Calculated properties

## orthorhombic Ti$_{2}$Si$_{3}$ (Fdd2)
r²SCAN results
electrical resistivity at 300 K: 55.1 μΩ·cm